F-terminated Si(100)-(2×1) (one F per dimer atom), etch step (*Si)2SiF2 + Br2(g) → (*Si)SiBrF2 + *SiBr (Br2 breaking the Si-Si back bond; once the site has reacted with 1 F2), 1.18 nm² cell
functional: r2SCAN+rVV10
Si-Br distance at the TS (shorter of the two bonds formed): 2.76 Å
Si-Br bond length at the saddle point, longer of two new bonds: 4.35 Å
scissile Br–Br bond length in the transition-state geometry: 2.51 Å
scissile Si–Si bond length in the transition-state geometry: 2.92 Å